We ran r2SCAN meta-GGA on Ga_i in amorphous Si₃N₄ (energetically preferred site of each cell, arithmetic mean over cells) (remark: not checked against measurements; a learned potential made the glass; the guest binds to a flaw of the glass in some cells) and found that its transition level (+3/+1) above Ev is 0.69 eV.
When Au replacing Zn in wurtzite zinc(II) oxide is calculated with G₀W₀@r2SCAN + r2SCAN relaxation energies (remark: spin-orbit coupling matters here, and is left out; less sure for a partly filled d or f shell; the host's gap may be too narrow; a doubtful quasiparticle; not converged with the cell's size; not checked against measurements), the donor level (+1/0) above Ev is 0.76 eV.
We ran DD-r2SCAN on Hg on C's site in C (space group Fd-3m) (net spin 3 μB at charge +1 and 2 μB at charge 0) (remark: the spin is unsure) and found that its donor level (+1/0) above Ev is 1.91 eV and its donor level (+1/0) below Ec is 3.67 eV.
When Os on Hf's site in monoclinic HfO2 (space group P21/c) (net spin 1 μB at charge -3 and 0 μB at charge -4, in a metastable form at charge -3) is calculated with HISS (remark: one charge is never the lowest (negative U); this method missed its lab check), the transition level (−3/−4) above Ev is 5.10 eV and the transition level (−3/−4) below Ec is 1.47 eV.
When Pt replacing Si in 4H-silicon carbide (energetically preferred configuration in each charge state) is calculated with DD-r2SCAN (remark: the spin is unsure; not checked against measurements), the donor level (+1/0) above Ev is 1.33 eV, the pressure coefficient of ε(+1/0) − EV is 5 meV/GPa and the pressure coefficient of EC − ε(+1/0) is -2 meV/GPa.
We ran r2SCAN with HSE06 band edges + a polaron self-interaction correction on Y replacing Ge in alpha-quartz germania (space group P3₁21, #152) (remark: less sure for a partly filled d or f shell; the host's gap may be too narrow; the carriers probably lie mostly on the host's atoms; this method missed its lab check) and found that its acceptor level (0/−1) above Ev is 2.45 eV and its acceptor level (0/−1) below Ec is 3.04 eV.
When free-standing pentagonal PdSe₂ ML with Ni on one Pd site is calculated with rev-vdW-DF2 (remark: such values missed their lab check), the acceptor level (0/−1) above Ev is 1.76 eV, the acceptor level (0/−1) below Ec is -0.37 eV and the CTL (0/-1) w.r.t. vacuum is -3.84 eV.
When a vacancy of Si next to interstitial H in diamond cubic Si (space group Fd-3m) (net spin 1 μB at charge 0 and 2 μB at charge -1) is calculated with HISS (remark: the spin is unsure; this method missed its lab check), the acceptor level (0/−1) above Ev is 0.96 eV and the acceptor level (0/−1) below Ec is 0.46 eV.